Calculated properties

[r²SCAN+SOC] SrAgPdGe₂ [I-4m2]: volume per atom = 21 Å^3/atom
[DFT (PBEsol)] Sc2PbSnO6 [R3]: volume per atom = 13 Å^3/atom
[SOGGA] AlB2-type ZrB₂: lowest zone-center optical phonon frequency (negative if imaginary) = 469.3 1/cm
[hybrid DFT (HSE06)] In₃Al₂NAs₄ [Imm2]: theoretical energy band gap = 0.0 eV